DFT results

SG4 run on As1 Cd1 P3 Sn2 Zn1 in #1 finished: conduction-band effective mass = 0.03 m_e
PBEsol run on CaCdPH in P63mc finished: conduction-band effective mass = 0.44 m_e
optB86b-vdW run on Al4 As1 In1 P4 in #160 finished: conduction-band effective mass = 0.34 m_e
PBEsol run on Al2 S1 Se1 Te1 in #9 (remark: doubtful) finished: conduction-band effective mass = 0.40 m_e
r2SCAN run on Cu3 Li1 S1 Se1 in #156 finished: conduction-band effective mass = 0.25 m_e
PBEsol run on Al1 Ga1 Se4 Sr1 in #40 finished: conduction-band effective mass = 0.40 m_e
r2SCAN run on As2 In2 K2 O1 in #12 finished: conduction-band effective mass = 0.16 m_e
TM run on O3 Pd1 Ra1 in #186 finished: conduction-band effective mass = 1.02 m_e
HSE06 run on Ge1 S4 Si1 in #82 finished: conduction-band effective mass = 1.06 m_e
PBEsol+D3(BJ) run on Ge1 O8 S2 in #12 finished: conduction-band effective mass = 0.88 m_e
TASK run on Na3Cd2Cl7 in I4/mmm finished: conduction-band effective mass = 0.56 m_e
HSE06 run on Si1 Te4 Tl2 Zn1 in #121 finished: conduction-band effective mass = 0.42 m_e